Calculated properties

Task: estimate the PBEsol at r2SCAN's lattice result for Ga on In's site next to N on O's site in bixbyite In2O3 (space group Ia-3) (charge +2, C1 symmetry).
Answer: d(N–O) at the defect 1.351 Å

Q: What does RPBE at r2SCAN's lattice give for the Ge_Y-N_O complex in C-type Y2O3 (q = +3, point group C1)?
A: The d(N–O) at the defect is 1.370 Å.